DFT results

## antipolar orthorhombic (Pbca) Hf0.5Zr0.5O2 with Al on 12.5% of the cation sites and Ta on 12.5% of the cation sites, stress-free, one quasi-random Hf12Zr12Al4Ta4O64 cell
r2SCAN+rVV10 results
remark: not checked against measurements
smallest pseudocubic lattice constant: 4.944 Å
b_pc (a_pc ≤ b_pc ≤ c_pc): 5.019 Å
max(a_pc, b_pc, c_pc): 5.177 Å

## tetragonal (P42/nmc) HfO2 with Y on 6.25% of the cation sites, Gd on 6.25% of the cation sites and compensating vacancies on 3.12% of the O sites, stress-free, one quasi-random Hf28Y2Gd2O62 cell
DFT-r2SCAN results
remark: not checked against measurements; the tetragonal cell is distorted, and is tetragonal only on average
smallest pseudocubic lattice constant: 5.125 Å
b_pc (a_pc ≤ b_pc ≤ c_pc): 5.127 Å
max(a_pc, b_pc, c_pc): 5.143 Å

## polar orthorhombic (Pca21) HfO2, clamped to the polar phase's (001) plane at 0% biaxial strain, in its own lowest orientation
DFT-PBEsol results
remark: not checked against measurements
smallest pseudocubic lattice constant: 5.018 Å
b_pc (a_pc ≤ b_pc ≤ c_pc): 5.041 Å
max(a_pc, b_pc, c_pc): 5.228 Å

## ZrO₂ with the monoclinic P21/c structure and 6.25% cationic substitution by Si, lattice-matched to the polar phase's (001) plane under -3% biaxial strain, own minimum-energy orientation, cation disorder from a single Zr₃₀Si₂O₆₄ SQS
DFT-r2SCAN results
remark: not checked against measurements
smallest pseudocubic lattice constant: 4.908 Å
b_pc (a_pc ≤ b_pc ≤ c_pc): 5.168 Å
max(a_pc, b_pc, c_pc): 5.441 Å

## In/Ta co-substituted ZrO₂ (monoclinic, P21/c) with cation fractions of 12.5% and 12.5%, respectively, zero external stress, random alloy modelled by one Zr₂₄In₄Ta₄O₆₄ SQS
DFT-HSE06 results
remark: not checked against measurements
smallest pseudocubic lattice constant: 5.137 Å
b_pc (a_pc ≤ b_pc ≤ c_pc): 5.175 Å
max(a_pc, b_pc, c_pc): 5.327 Å

## antipolar o-Hf₀.₅Zr₀.₅O₂ (Pbca) with 6.25% Sc cation substitution compensated by 1.56% vacancies on the O sublattice, lattice-matched to the polar phase's (111) plane under 0% biaxial strain, own minimum-energy orientation, cation disorder from a single Hf₁₅Zr₁₅Sc₂O₆₃ SQS
DFT-r2SCAN results
remark: not checked against measurements
smallest pseudocubic lattice constant: 5.030 Å
b_pc (a_pc ≤ b_pc ≤ c_pc): 5.100 Å
max(a_pc, b_pc, c_pc): 5.242 Å

## La-doped monoclinic ZrO₂ (P21/c) with La on 6.25% of cation sites and charge-compensating vacancies on 1.56% of O sites, lattice-matched to the polar phase's (111) plane under +2% biaxial strain, own minimum-energy orientation, cation disorder from a single Zr₃₀La₂O₆₃ SQS
DFT (LDA) results
remark: not checked against measurements
smallest pseudocubic lattice constant: 4.962 Å
b_pc (a_pc ≤ b_pc ≤ c_pc): 5.105 Å
max(a_pc, b_pc, c_pc): 5.318 Å

## ZrO₂ with the monoclinic P21/c structure and 18.8% cationic substitution by Si, zero external stress, random alloy modelled by one Zr₂₆Si₆O₆₄ SQS
DFT (LDA) results
remark: not checked against measurements; the monoclinic phase is strongly distorted; a more distorted form of the stress-free monoclinic phase is lower
smallest pseudocubic lattice constant: 5.007 Å
b_pc (a_pc ≤ b_pc ≤ c_pc): 5.023 Å
max(a_pc, b_pc, c_pc): 5.262 Å

## tetragonal (P42/nmc) Hf₀.₅Zr₀.₅O₂:Gd with Gd at a cation-site fraction of 12.5% and compensating V_O at an O-site fraction of 3.12%, lattice-matched to the polar phase's (001) plane under +2% biaxial strain, own minimum-energy orientation, cation disorder from a single Hf₁₄Zr₁₄Gd₄O₆₂ SQS
r2SCAN+rVV10 results
remark: not checked against measurements; the tetragonal cell is distorted, and is tetragonal only on average
smallest pseudocubic lattice constant: 5.061 Å
b_pc (a_pc ≤ b_pc ≤ c_pc): 5.189 Å
max(a_pc, b_pc, c_pc): 5.373 Å

## La:HfO₂, tetragonal P42/nmc, 6.25% cation-site substitution with 1.56% compensating and 1.56% additional uncompensated O-site vacancies, zero external stress, random alloy modelled by one Hf₃₀La₂O₆₂ SQS
r2SCAN+rVV10 results
remark: not checked against measurements; the tetragonal cell is distorted, and is tetragonal only on average
smallest pseudocubic lattice constant: 5.110 Å
b_pc (a_pc ≤ b_pc ≤ c_pc): 5.111 Å
max(a_pc, b_pc, c_pc): 5.148 Å

## oxygen-deficient antipolar Pbca Hf₀.₅Zr₀.₅O₂ with cation fractions of 3.12% La and 3.12% Al compensated by vacancies at 1.56% of the oxygen positions, zero external stress, random alloy modelled by one Hf₁₅Zr₁₅LaAlO₆₃ SQS
DFT-PBEsol results
remark: not checked against measurements
smallest pseudocubic lattice constant: 5.007 Å
b_pc (a_pc ≤ b_pc ≤ c_pc): 5.067 Å
max(a_pc, b_pc, c_pc): 5.227 Å

## antipolar orthorhombic (Pbca) ZrO2 with Mg on 6.25% of the cation sites and compensating vacancies on 3.12% of the O sites, stress-free, one quasi-random Zr30Mg2O62 cell
DFT (LDA) results
remark: not checked against measurements
smallest pseudocubic lattice constant: 4.992 Å
b_pc (a_pc ≤ b_pc ≤ c_pc): 5.057 Å
max(a_pc, b_pc, c_pc): 5.165 Å

## tetragonal (P42/nmc) Hf₀.₅Zr₀.₅O₂:Er with Er at a cation-site fraction of 6.25% and compensating V_O at an O-site fraction of 1.56%, lattice-matched to the polar phase's (001) plane under 0% biaxial strain, own minimum-energy orientation, cation disorder from a single Hf₁₅Zr₁₅Er₂O₆₃ SQS
DFT-PBEsol results
remark: not checked against measurements; the tetragonal cell is distorted, and is tetragonal only on average
smallest pseudocubic lattice constant: 5.049 Å
b_pc (a_pc ≤ b_pc ≤ c_pc): 5.086 Å
max(a_pc, b_pc, c_pc): 5.252 Å

## m-HfO₂ (P21/c) with Si on 12.5% of cation sites, dopants filling adjacent cation planes in turn normal to the polar-phase b axis, fully relaxed Hf₂₈Si₄O₆₄ supercell
r2SCAN+rVV10 results
remark: not checked against measurements; the monoclinic phase is strongly distorted
smallest pseudocubic lattice constant: 4.996 Å
b_pc (a_pc ≤ b_pc ≤ c_pc): 5.065 Å
max(a_pc, b_pc, c_pc): 5.334 Å

## ZrO₂ with the monoclinic P21/c structure and 25% cationic substitution by Sn, zero external stress, random alloy modelled by one Zr₂₄Sn₈O₆₄ SQS
DFT-PBEsol results
remark: not checked against measurements
smallest pseudocubic lattice constant: 5.141 Å
b_pc (a_pc ≤ b_pc ≤ c_pc): 5.142 Å
max(a_pc, b_pc, c_pc): 5.373 Å

## oxygen-deficient antipolar Pbca Hf₀.₅Zr₀.₅O₂ with cation fractions of 12.5% La and 6.25% Ge compensated by vacancies at 3.12% of the oxygen positions, zero external stress, random alloy modelled by one Hf₁₃Zr₁₃La₄Ge₂O₆₂ SQS
DFT (LDA) results
remark: not checked against measurements
smallest pseudocubic lattice constant: 5.043 Å
b_pc (a_pc ≤ b_pc ≤ c_pc): 5.099 Å
max(a_pc, b_pc, c_pc): 5.200 Å